First-principles data

hydroxylated (-111) face of monoclinic-phase HfO2 with singly coordinated OH at 2.3 nm⁻² and bridging OH at 2.3 nm⁻², band of the skeletal bend at Mo bonded to five F and two O (mixed with the skeletal bend at Hf bonded to F and six O; the higher in wavenumber of 2 such; one mode per cell) at the reacting site after the step O-H* + MoF6 → O-MoF5* + HF, 1.3 nm² surface cell; DFT-PBEsol (remark: such values missed their lab check in r2SCAN+rVV10; other bonds also changed, which the equation doesn't show; the product may have lower forms; less sure, as it couples to atoms that were held); ω_harm 361 cm-1
molybdenum (110) (clean starting surface, added bromine coverage 3.6 nm⁻²), recoil ejection of MoBr from the surface, kick along the outward normal to the group MoBr as a whole with ligands that it shared with its neighbours, which has 10 Mo-Mo and 2 Br-Mo bonds to the surface and whose Mo lies 2.07 Å below the highest atom, 0.84 nm² cell at 0 K; r2SCAN+rVV10 on r2SCAN geometries (remark: the same calculation in r2SCAN missed its lab check on differences between elements' cohesive energies); rigid separation energy of neutral MoBr from the surface (no atoms relaxed) 8.93 eV
gas-phase protolytic ligand exchange between ZrCl4 and (CH3)2NNH2 forming Zr(CH3N(CH3)NH)Cl3 and HCl; ωB97M-V//ωB97X-D3(BJ) (remark: this method missed its lab check on activation energies); enthalpy barrier at 298 K with respect to the free reactants on the singlet potential energy surface 5.4 kJ mol⁻¹
bare Ta(110) slab, surface Ta atom (bonded to 10 Ta, and to O of the adsorbate; 0.1 Å above the adsorbate-free surface's top heavy atom; one of 3 alike) beside adsorbed atomic O, surface concentration Γ = 0.81 nm⁻²; r2SCAN on r2SCAN+rVV10 geometries; Bader charge on Ta in the ground state 0.35 e; Bader charge on core-ionised Ta, counting the hole's positive charge -0.32 e; range of initial-state Ta 4f7/2 core-level shifts among like atoms (max − min) 0.06 eV